amorphous In-Ga-Zn oxide (In:Ga:Zn = 5:1:6), O atom (bonded to 2 In and 2 Zn; 3.46 Å from the defect) at an O vacancy (charge +2; the missing O was bonded to 4 Zn; nearest metals Zn at 2.5 Å, Zn at 2.6 Å, Zn at 2.6 Å, Zn at 2.9 Å and Zn at 3.0 Å) by LAK on r2SCAN geometries (remark: such values missed their lab check; a learned potential made the glass) -> ¹⁷O quadrupolar coupling constant C_Q 3.45 MHz
non-crystalline In-Ga oxide of metal composition In:Ga = 3:1, O atom (bonded to 1 In and 2 Ga; 3.60 Å from the defect) at an O vacancy (charge +2; the missing O was bonded to 2 In and 2 Ga; nearest metals Ga at 2.0 Å, Ga at 2.1 Å, In at 2.6 Å, In at 2.7 Å and In at 3.6 Å) by LAK on r2SCAN geometries (remark: such values missed their lab check; a learned potential made the glass) -> ¹⁷O quadrupolar coupling constant C_Q 2.71 MHz
amorphous 2:1:3 indium-gallium-zinc oxide, O atom (bonded to 1 In and 2 Ga; 3.27 Å from the defect) at interstitial H (charge -1; as a hydroxyl; nearest metals Zn at 2.4 Å, Ga at 2.4 Å, Zn at 2.4 Å, Zn at 2.7 Å and Ga at 3.1 Å) by HSE06 on r2SCAN geometries (remark: such values missed their lab check; a learned potential made the glass; it may ionize in a larger cell; metals trap two of the electrons, and in HSE06 such forms are almost never as stable as charge +1) -> ¹⁷O quadrupolar coupling constant C_Q 4.89 MHz
amorphous 4:1:1 indium-gallium-zinc oxide, O atom (bonded to 4 In at 2.15 to 2.28 Å), no defects, quench #7 by r2SCAN with semicore states (remark: such values missed their lab check; a learned potential made the glass) -> ¹⁷O quadrupolar coupling constant C_Q -2.65 MHz
non-crystalline In-Zn oxide of metal composition In:Zn = 1:5, O atom (bonded to 4 Zn; 2.84 Å from the defect) at interstitial H (charge +1; as a hydroxyl; nearest metals Zn at 2.4 Å, Zn at 2.4 Å, Zn at 2.5 Å, Zn at 2.6 Å and Zn at 2.7 Å) by r2SCAN (remark: such values missed their lab check; a learned potential made the glass; includes a lasting rearrangement of the glass) -> ¹⁷O quadrupolar coupling constant C_Q 2.28 MHz, η_Q 0.78
amorphous 1:4:1 indium-gallium-zinc oxide, O atom (bonded to 1 In and 2 Ga at 1.84 to 2.05 Å), no defects, quench #8 by r2SCAN with semicore states (remark: such values missed their lab check; a learned potential made the glass) -> ¹⁷O quadrupolar coupling constant C_Q 5.02 MHz
amorphous 2:3:1 indium-gallium-zinc oxide, O atom (bonded to 1 In and 2 Ga; to 2 In and 2 Ga without the defect; 2.67 Å from the defect) at interstitial H (charge +1; as a hydroxyl; nearest metals Ga at 2.5 Å, In at 2.6 Å, Zn at 2.7 Å, In at 2.8 Å and Ga at 2.8 Å) by LAK on r2SCAN geometries (remark: such values missed their lab check; a learned potential made the glass) -> ¹⁷O quadrupolar coupling constant C_Q 4.73 MHz
non-crystalline In-Ga oxide of metal composition In:Ga = 1:1, O atom (bonded to 2 In and 1 Ga; 3.85 Å from the defect) at two interstitial H from a split H2 (charge 0; as one H on metal and a hydroxyl; the metals nearest to either H are In at 1.8 Å, Ga at 2.3 Å, In at 2.7 Å, In at 2.7 Å and In at 2.8 Å) by HSE06 on r2SCAN geometries (remark: such values missed their lab check; a learned potential made the glass; the sign means little, as η is near 1) -> ¹⁷O quadrupolar coupling constant C_Q 5.83 MHz
non-crystalline Ga-Zn oxide of metal composition Ga:Zn = 1:2, O atom (bonded to 4 Zn at 1.88 to 2.06 Å), no defects, quench #5 by LAK on r2SCAN geometries (remark: such values missed their lab check; a learned potential made the glass; the sign means little, as η is near 1) -> ¹⁷O quadrupolar coupling constant C_Q -0.99 MHz
amorphous Ga-Zn oxide (Ga:Zn = 2:1), O atom (bonded to 1 Ga and 2 Zn; 2.53 Å from the defect) at an O vacancy (charge 0; the missing O was bonded to 2 Ga and 1 Zn; nearest metals Ga at 1.4 Å, Ga at 1.7 Å, Zn at 2.3 Å, Ga at 3.1 Å and Ga at 3.1 Å) by HSE06 on r2SCAN geometries (remark: such values missed their lab check; a learned potential made the glass) -> ¹⁷O quadrupolar coupling constant C_Q 3.97 MHz
amorphous 3:1:2 indium-gallium-zinc oxide, O atom (bonded to 3 In and 1 Zn; 3.99 Å from the defect) at an O vacancy holding two H (charge +2; as one H on metal and a hydroxyl; the missing O was bonded to 1 In and 2 Zn; nearest metals Zn at 1.9 Å, Zn at 2.0 Å, In at 2.1 Å, In at 3.3 Å and Ga at 3.4 Å) by LAK on r2SCAN geometries (remark: such values missed their lab check; a learned potential made the glass) -> ¹⁷O quadrupolar coupling constant C_Q 0.86 MHz
a-InGaZnO₄ (cooling rate 270 K/ps), O atom (bonded to 3 In and 1 Ga; to 2 In and 1 Ga without the defect; 3.56 Å from the defect) at an O vacancy holding one H (charge -1; as H on metal; the missing O was bonded to 1 In, 1 Ga and 2 Zn; nearest metals Ga at 1.7 Å, Zn at 1.9 Å, In at 2.1 Å, Zn at 2.2 Å and Zn at 3.4 Å) by LAK on r2SCAN geometries (remark: such values missed their lab check; a learned potential made the glass; metals trap two of the electrons, and in HSE06 such forms are almost never as stable as charge +1) -> ¹⁷O quadrupolar coupling constant C_Q 3.08 MHz
amorphous 3:2:1 indium-gallium-zinc oxide, O atom (bonded to 2 Ga and 1 Zn; to 1 In, 2 Ga and 1 Zn without the defect; 1.67 Å from the defect) at an O vacancy holding two H (charge +2; as one H on metal and a hydroxyl; the missing O was bonded to 2 In, 1 Ga and 1 Zn; nearest metals Zn at 1.8 Å, Ga at 1.9 Å, In at 2.8 Å, In at 2.8 Å and In at 3.2 Å) by LAK on r2SCAN geometries (remark: such values missed their lab check; a learned potential made the glass) -> ¹⁷O quadrupolar coupling constant C_Q -3.84 MHz
amorphous Ga2O3, O atom (neighbours Ga at 1.87 Å (which has 4 O), Ga at 1.94 Å (6 O), Ga at 1.94 Å (3 O); 2.71 Å from the defect) at interstitial H (charge -1; as H on metal; nearest metals Ga at 1.5 Å, Ga at 2.6 Å, Ga at 3.4 Å, Ga at 3.4 Å and Ga at 3.5 Å) by LAK on r2SCAN geometries (remark: such values missed their lab check; a learned potential made the glass; usually not the lowest form at this charge) -> ¹⁷O quadrupolar coupling constant C_Q 6.10 MHz, η_Q 0.35
non-crystalline In-Zn oxide of metal composition In:Zn = 5:1, O atom (bonded to 4 In; 2.98 Å from the defect) at interstitial H (charge -1; as a hydroxyl; nearest metals Zn at 2.4 Å, In at 2.6 Å, In at 2.9 Å, In at 3.0 Å and In at 3.0 Å) by HSE06 on r2SCAN geometries (remark: such values missed their lab check; a learned potential made the glass; the structure isn't a minimum in HSE06; it may ionize in a larger cell; metals trap two of the electrons, and in HSE06 such forms are almost never as stable as charge +1; includes a lasting rearrangement of the glass) -> ¹⁷O quadrupolar coupling constant C_Q -1.39 MHz
non-crystalline In-Ga oxide of metal composition In:Ga = 1:2, O atom (bonded to 1 In and 2 Ga; 3.92 Å from the defect) at an O vacancy holding one H (charge -1; as H on metal; the missing O was bonded to 2 In and 1 Ga; nearest metals In at 1.9 Å, In at 1.9 Å, Ga at 1.9 Å, In at 3.3 Å and Ga at 3.5 Å) by r2SCAN (remark: such values missed their lab check; a learned potential made the glass; metals trap two of the electrons, and in HSE06 such forms are almost never as stable as charge +1) -> ¹⁷O quadrupolar coupling constant C_Q 4.92 MHz, η_Q 0.59
amorphous In-Ga-Zn oxide (In:Ga:Zn = 5:1:3), O atom (bonded to 3 In and 1 Ga; 3.31 Å from the defect) at interstitial H (charge -1; as H on metal; nearest metals Zn at 1.7 Å, Zn at 1.9 Å, In at 2.3 Å, Ga at 2.4 Å and Zn at 3.1 Å) by r2SCAN (remark: such values missed their lab check; a learned potential made the glass; usually not the lowest form at this charge) -> ¹⁷O quadrupolar coupling constant C_Q 4.70 MHz, η_Q 0.39
non-crystalline Ga-Zn oxide of metal composition Ga:Zn = 1:5, O atom (bonded to 4 Zn; to 3 Zn without the defect; 2.79 Å from the defect) at interstitial H (charge -1; as H on metal; nearest metals Zn at 1.6 Å, Zn at 1.7 Å, Ga at 3.3 Å, Zn at 3.4 Å and Zn at 3.5 Å) by r2SCAN (remark: such values missed their lab check; a learned potential made the glass; usually not the lowest form at this charge; includes a lasting rearrangement of the glass) -> ¹⁷O quadrupolar coupling constant C_Q 1.38 MHz, η_Q 0.71
amorphous In-Ga oxide (In:Ga = 2:1), O atom (neighbours In at 2.09 Å (which has 6 O), In at 2.19 Å (6 O), In at 2.20 Å (6 O), In at 2.30 Å (5 O); 2.88 Å from the defect) at an O vacancy (charge +2; the missing O was bonded to 4 In; nearest metals In at 1.8 Å, In at 2.3 Å, In at 2.5 Å, In at 2.8 Å and Ga at 3.5 Å) by r2SCAN (remark: such values missed their lab check; a learned potential made the glass; includes a lasting rearrangement of the glass) -> ¹⁷O quadrupolar coupling constant C_Q -2.39 MHz, η_Q 0.73
amorphous 1:1:2 indium-gallium-zinc oxide, O atom (bonded to 1 In, 1 Ga and 1 Zn; 3.13 Å from the defect) at an O vacancy (charge 0; the missing O was bonded to 1 Ga and 3 Zn; nearest metals Ga at 1.4 Å, Zn at 1.7 Å, Zn at 1.7 Å, Zn at 2.3 Å and Zn at 3.3 Å) by r2SCAN (remark: such values missed their lab check; a learned potential made the glass) -> ¹⁷O quadrupolar coupling constant C_Q 4.12 MHz, η_Q 0.16
amorphous In-Ga-Zn oxide (In:Ga:Zn = 1:3:2), O atom (bonded to 1 In, 1 Ga and 1 Zn; 3.68 Å from the defect) at interstitial H (charge +1; as a hydroxyl; nearest metals Ga at 2.4 Å, In at 2.6 Å, Ga at 2.7 Å, Zn at 2.9 Å and Ga at 3.2 Å) by LAK on r2SCAN geometries (remark: such values missed their lab check; a learned potential made the glass) -> ¹⁷O quadrupolar coupling constant C_Q 5.42 MHz
amorphous 2:1:2 indium-gallium-zinc oxide, O atom (bonded to 1 In and 3 Zn at 1.92 to 2.13 Å), no defects, quench #5 by r2SCAN with semicore states (remark: such values missed their lab check; a learned potential made the glass) -> ¹⁷O quadrupolar coupling constant C_Q -1.97 MHz
non-crystalline In-Zn oxide of metal composition In:Zn = 1:1, O atom (bonded to 2 In and 2 Zn at 1.94 to 2.17 Å), no defects, quench #6 by r2SCAN with semicore states (remark: such values missed their lab check; a learned potential made the glass) -> ¹⁷O quadrupolar coupling constant C_Q 3.19 MHz
non-crystalline In-Zn oxide of metal composition In:Zn = 1:2, O atom (bonded to 1 In and 3 Zn at 1.95 to 2.28 Å), no defects, quench #3 by LAK on r2SCAN geometries (remark: such values missed their lab check; a learned potential made the glass) -> ¹⁷O quadrupolar coupling constant C_Q 3.37 MHz